{"compound": "Bi4CoFe3O8(AsO4)4", "space_group": "P-1, No. 2", "method": "r2SCAN+U", "energy of formation [eV/atom]": -1.33}
{"compound": "RbNaB2Br8", "space_group": "R-3, No. 148", "method": "r2SCAN+rVV10", "energy of formation [eV/atom]": -1.02}
{"compound": "Ca2CuAu7", "space_group": "P-4m2", "method": "DFT (r2SCAN)", "energy of formation [eV/atom]": -0.43}
{"compound": "Fe6CoIr", "space_group": "Cmmm, No. 65", "method": "DFT (r2SCAN)", "energy of formation [eV/atom]": -0.15}